HSE06 hybrid DFT gives rhombohedral AuSmO2 (space group No. 166) a calculated electronic band gap of 0.00 eV.
HSEsol gives Sn4C3O (space group Cmmm) a calculated electronic band gap of 0.00 eV.
DFT (PBEsol) gives orthorhombic ordered CdS0.25Se0.25Te0.5 (space group No. 65) a calculated electronic band gap of 0.00 eV.
rev-vdW-DF2 predicts that monoclinic Zr3S3Se2Te (space group No. 8) (-3% biaxial strain in the (001) plane) has a calculated electronic band gap of 0.00 eV.
HSE06 hybrid DFT gives trigonal Al3PtNi2 (space group No. 156) (-0.5% biaxial strain in the (10-10) plane) a calculated electronic band gap of 0.00 eV.
HSE06 hybrid DFT predicts that rhombohedral Ga2In5PSb6 (space group No. 160) (+1% biaxial strain in the (0001) plane) has a calculated electronic band gap of 0.00 eV.
HSE06 hybrid DFT predicts that In2Ga3As2Sb3 (space group R3m) (-0.8% biaxial strain in the (0001) plane) has a calculated electronic band gap of 0.00 eV.
DD-r²SCANH gives α-tetrathiafulvalene (C6H4S4) (at 4 GPa) a calculated electronic band gap of 2.30 eV.